Calculated properties

r2SCAN+rVV10 gives Ga2S5 in C2/m (remark: doubtful: it includes the strain energy of another functional's geometry) an enthalpy of formation of -0.50 eV/atom.
r²SCAN predicts that a Rh atom occupying a Sn lattice site in tin(IV) sulfide (SnS₂) in No. 141 (1/8 substitution) (remark: doubtful) has a total spin magnetic moment of the cell of 0.240 Bohr magnetons and a largest on-site spin moment of 0.020 Bohr magnetons.
GGA-PBEsol gives SrBaSb₂O₇ in No. 38 a calculated E_g of 0.00 eV.
r²SCAN predicts that a neutral missing Hf atom in GaPt₆Hf in No. 123 (32-atom host supercell) has a DOS within ~0.4 eV of E_F of 0.586 states/eV per atom.
r²SCAN predicts that a neutral Cu self-interstitial in GaInCu₂O₄ in No. 164 (32-atom host supercell) has a greatest distance moved by any host atom of 0.354 angstrom.
r²SCAN predicts that a neutral Fe vacancy (site 3 of 3) in Fe5Pt2Ni in Pbam (32-atom cell) has a DOS within ~0.4 eV of E_F of 0.691 states/eV per atom, a spin polarisation in the vicinity of the Fermi level of -63.42 %, a total spin magnetic moment of the cell of 63.45 Bohr magnetons and a largest on-site spin moment of 3.229 Bohr magnetons.
HSE06+D3(BJ) gives Ti substituting for Bi (7-fold site) in Bi2OSF2 in Pmc21 (1 in 8) a calculated max. energy gap near E_F of 1.947 eV, a calculated energy gap between occupied and unoccupied states of 0.869 eV, a total spin magnetic moment of the cell of 1 Bohr magnetons and a largest on-site spin moment of 0.229 Bohr magnetons.
HSE06 gives a neutral Sr antisite on the Mg site (5-fold site) in Sn₄GaMg₃Sr₂ in No. 115 (30-atom host supercell) a DOS within ~0.4 eV of E_F of 0.215 states/eV per atom.
HSE06 gives a (100)-oriented surface of CaHOF in No. 31 (t_film = 5.3 Å) an ionisation energy of 6.23 eV.
GGA-PBEsol predicts that a (100)-oriented surface of Pd₂CeSi₂ in No. 139 (t_film = 4.1 Å) (remark: doubtful) has a largest on-site spin moment of 0.652 Bohr magnetons.
vdW-DF-cx predicts that SnZnAgCuS₄ in No. 82 has a modulus of rigidity (Hill average) of 18.61 GPa, a Young's modulus (Voigt–Reuss–Hill average) of 51.12 GPa, a mixing energy relative to Cu₂ZnSnS₄ and Ag₂ZnSnS₄ in the I4̄2m structure of 4.398 meV/atom, a Hill-averaged Poisson ratio of 0.373, an aggregate compressional wave velocity V_P of 4.442 km s⁻¹ and a v_t (polycrystal) of 1.999 km s⁻¹.
vdW-DF3-opt2 predicts that the (110) surface of GaAl4N5 in I4/m (13.7 Å film) has an E_vac − E_CBM of 2.93 eV.
GGA-PBEsol gives Sn substituting for Ti in TiPd2 in I4/mmm (1 in 9) a DOS within ~0.4 eV of E_F of 0.627 states/eV per atom.
WC predicts that Al₃C in No. 166 has a DOS within ~0.4 eV of E_F of 0.244 states/eV per atom.
GGA-PBEsol gives LaCoNiP2 in I-4m2 (remark: without LO-TO splitting) a highest optical phonon frequency at Γ of 352 cm⁻¹.
r²SCAN predicts that a W atom occupying a Si lattice site in HP3-silicon(IV) sulfide (1/8 substitution) has a threshold energy for strong absorption (10 per micrometer) of 2.739 eV, a R at 589 nm of 19.94 %, an index of refraction at 589 nm of 2.614, a 589 nm extinction coefficient of 0.002, an index of refraction at 193 nm of 2.469 and a 193 nm extinction coefficient of 1.631.